DFT results

| formula | space group | system | functional | remark | isotropic component of the phosphorus-31 hyperfine tensor [MHz] | ³¹P dipolar HFC A_dip (A∥ = A_iso + 2A_dip) [MHz] |
|---|---|---|---|---|---|---|
| zinc-blende indium phosphide | F-43m | complex of the In vacancy and P on the In site, charge 0, spin 1/2, about Cs symmetry, nucleus: P with 4 In at 2.56 to 2.58 Å, 4.07 Å from the atom with the most spin, mean of 2 alike | PBEsol on HSE06 geometries | a lower, rearranged state exists; the isotropic part lacks core polarization; in a test radical the isotropic part was over 25% off the all-electron value | 30.3 | 16.7 |
| cubic gallium phosphide | - | complex of the P vacancy and a Te-for-P substitution, charge +1, spin 1/2, about C1 symmetry, nucleus: P with 4 Ga at 2.35 to 2.36 Å, 5.91 Å from the atom with the most spin | PBEsol on HSE06 geometries | this charge is never the stable one; the isotropic part lacks core polarization; in a test radical the isotropic part was over 25% off the all-electron value | 99.1 | 9.48 |